* alpha-Al2O3 (R-3c), Zn on Al's site next to interstitial H: DFT (r2SCAN) binding energy (positive if they attract) (Zn_Al(+1) + H_i(+1) → Zn_Al–H_i(+2)) -0.27 eV, binding energy (positive if they attract) (Zn_Al(0) + H_i(+1) → Zn_Al–H_i(+1)) 0.34 eV, binding energy (positive if they attract) (Zn_Al(-1) + H_i(+1) → Zn_Al–H_i(0)) 0.92 eV, binding energy (positive if they attract) (Zn_Al(-1) + H_i(-1) → Zn_Al–H_i(-2)) -0.18 eV
* diamond (C), complex of a substitutional magnesium atom and a substitutional nitrogen atom (Mg_C–N_C): hybrid DFT (HSE06) binding energy (positive if they attract) (Mg_C(0) + N_C(+1) → Mg_C–N_C(+1)) 3.21 eV, binding energy (positive if they attract) (Mg_C(-1) + N_C(+1) → Mg_C–N_C(0)) 3.99 eV, binding energy (positive if they attract) (Mg_C(-2) + N_C(+1) → Mg_C–N_C(-1)) 4.79 eV
* 4H-SiC (P63mc, No. 186), complex of a phosphorus-on-carbon substitution and a fluorine interstitial (P_C–F_i): hybrid DFT (HSE06) (remark: P_C–F_i(+2) is lower with its parts further apart) binding energy (positive if they attract) (Fermi level at the valence band's top) -0.61 eV
* zinc-blende GaAs, complex of a selenium-on-arsenic substitution and a tin-on-gallium substitution (Se_As–Sn_Ga): hybrid DFT (HSE06) binding energy (positive if they attract) (Fermi level at the valence band's top) -0.48 eV, binding energy (positive if they attract) (Fermi level at mid-gap) -0.48 eV, binding energy (positive if they attract) (Fermi level at the conduction band's bottom) 0.15 eV, binding energy (positive if they attract) (between neutral defects) 0.15 eV
* 2H-AlN, complex of a boron-on-aluminum substitution and a beryllium-on-aluminum substitution (B_Al–Be_Al): DFT (r2SCAN) (remark: the host may rearrange around B_Al–Be_Al(+1)) binding energy (positive if they attract) (B_Al(+1) + Be_Al(0) → B_Al–Be_Al(+1)) 0.25 eV
* monoclinic ZrO2 (P21/c, No. 14), complex of an aluminum-on-zirconium substitution and a hafnium-on-zirconium substitution (Al_Zr–Hf_Zr): hybrid DFT (HSE06) binding energy (positive if they attract) (Fermi level at mid-gap) 0.01 eV, binding energy (positive if they attract) (Fermi level at the conduction band's bottom) 0.01 eV, binding energy (positive if they attract) (between neutral defects) 0.01 eV
* fluorite CaF2, complex of a lanthanum-on-calcium substitution and a vacancy on the calcium sublattice (La_Ca–V_Ca): PBE0 binding energy (positive if they attract) (La_Ca(+1) + v_Ca(-1) → La_Ca–v_Ca(0)) 0.80 eV, binding energy (positive if they attract) (La_Ca(+1) + v_Ca(-2) → La_Ca–v_Ca(-1)) 1.17 eV
* diamond cubic Si, complex of a substitutional tin atom and a cobalt interstitial (Sn_Si–Co_i): hybrid DFT (HSE06) binding energy (positive if they attract) (Sn_Si(0) + Co_i(+1) → Sn_Si–Co_i(+1)) 0.01 eV